[r²SCAN+U+rVV10] FePdCl6 (iron palladium chloride) (space group C2/c): calculated band gap = 0.81 eV